DFT results

| crystal | symmetry | system | functional | result |
|---|---|---|---|---|
| tetragonal Ta₃Tl | P4/mmm, no. 123 | pressure: 1.5 GPa | HSE06 | density of states within about 0.2 eV of the Fermi level 0.384 states/eV per atom; mean Fermi velocity 4.317 10⁵ m/s |
| rhombohedral LuScCS | R3m, no. 160 | - | PET-OMat-S (machine-learned potential) | elastic constant C44 87.77 GPa; Poisson's ratio (Hill average) 0.203; longitudinal speed of sound in a polycrystal 5.880 km/s; transverse speed of sound in a polycrystal 3.591 km/s; elastic Debye temperature 464.4 K |